Simulation summary

We ran HSE on Ti2TaSb (space group P4/mmm) (remark: doubtful: it includes the strain energy of another functional's geometry) and found that its E_form is -0.38 eV per atom.
We ran LDA on scheelite SrWO4 (space group I41/a) and found that its calculated band-gap energy is 4.29 eV.
We ran HSE on NbTiLa2Ge2 (space group P-4m2, no. 115) and found that its lowest Γ-point phonon frequency excluding acoustic modes (imaginary reported as negative) is 81.91 cm-1.
We ran PBEsol+DMFT on Nb2Al3 (space group P4/m) (on the lattice of Zr2Al3) and found that its calculated band-gap energy is 0.00 eV.